Calculated properties

Crystal & System & Theory & Remark & Result \\
\hline
H-Si(100) surface (2×1, 1 H on each dimer atom) & etch step (*Si)2(*SiH)Si(CH3) + HCl(g) → (*Si)2SiCl(CH3) + *SiH2 (HCl breaking the Si-Si dimer bond), cell area 1.18 nm² & r²SCAN+rVV10 & its k-points omit Γ, so the gap may be too wide & E_HOMO − E_vac of the slab before reaction -5.09 eV; position of the slab's lowest empty level prior to reaction, with the vacuum level set to zero -3.41 eV \\
a-InGaO (In:Ga = 1:1) & O atom (neighbours Ga at 1.89 Å (which has 5 O), Ga at 1.92 Å (4 O), In at 2.26 Å (6 O), In at 2.26 Å (5 O)), quenched sample no. 4, free of defects & r²SCAN & not checked against measurements; a learned potential made the glass & initial-state O 1s core-level shift (CLS) from the mean O binding energy in the defect-free film 0.80 eV \\